Simulation summary

Calculations on an isolated Te⁰–Te⁰ atom pair (lowest-lying state found, central collision (b = 0), energy in the centre-of-mass frame) with scalar-relativistic PBE0 (remark: not checked against measurements) yield an internuclear separation at closest approach for E = 1 eV of 2.051 Å, an internuclear separation at closest approach for E = 3 eV of 1.974 Å, an internuclear separation at closest approach for E = 10 eV of 1.810 Å, an internuclear separation at closest approach for E = 30 eV of 1.581 Å, an internuclear separation at closest approach for E = 100 eV of 1.277 Å and an internuclear separation at closest approach for E = 300 eV of 1.012 Å.
With rev-vdW-DF2, we obtain for one F atom filling a single Ni vacancy 3.3 Å beneath the Ni/Si-terminated (010) facet of NiSi (b < a < c setting, F relaxes off-site) (remark: this method missed its lab check on pure metals) a substitution energy with F referenced to HF(g) − ½ H₂(g) and Ni to ferromagnetic bulk Ni of 3.05 eV and an energy of the impurity at this site relative to the same kind of site 5.0 Å deep (negative means more stable here) of -0.14 eV.
With optB88-vdW, we obtain for MnP-type iridium monosilicide (remark: has imaginary modes) a change in equilibrium volume relative to rev-vdW-DF2 of 2.0 %.
With r²SCAN+rVV10, we obtain for bismuth-doped HfO₂ in the polar Pca2_1 phase, Bi on 6.25% of cation sites with compensating V_O on 1.56% of O sites (cell and ions relaxed to zero stress, single Hf₃₀Bi₂O₆₃ SQS cell) a mean static relative permittivity at constant strain of 22.0, a static k value along the long a-axis at fixed strain of 19.8, a low-frequency dielectric constant along [010], clamped cell of 23.1 and a κ along the polar axis c (static, fixed strain) of 23.2.